[LDA] Ti2AlN [P63/mmc]: density of states within about 0.4 eV of the Fermi level = 0.453 states/eV per atom
[PBE] tetragonal NaScPd2(110) surface [P4/mmm, #123], slab thickness = 4.6 Å: calculated band gap = 0.00 eV